Calculated properties

| Compound | Symmetry | Case | Theory | V/N [Å³ per atom] |
|---|---|---|---|---|
| Ti2MoCu3 | P3m1 | under 15 GPa pressure | PET-MAD-S 1.6 (machine-learned potential) | 12.8 |